Simulation summary

Within r2SCAN+rVV10 with HSE06 band edges, Pnma NaMgF3(001) on R-3 ZnSnF6(01-12) is found to have a valence offset (film less substrate) of 0.329 eV and a conduction offset (film less substrate) of 3.61 eV.
Within r2SCAN+rVV10, cubic LaS(100) on a rock-salt NdS(100) substrate is found to have a work of separation of 1.63 J/m², a shortest distance across of 2.90 Å and a contact potential of -0.357 eV.
bcc Ta(100) on an orthorhombic AlGaN2(010) [wurtzite (10-10)] substrate was studied in r2SCAN+rVV10, where its shortest distance across equals 2.14 Å and its interface dipole equals 0.152 eV.
tetragonal GeO2(110) on a tetragonal MgH2(110) substrate, coincidence cell 2 was studied in r2SCAN+rVV10, where its work of separation equals 2.26 J/m², its shortest distance across equals 1.71 Å and its interface dipole equals 1.81 eV.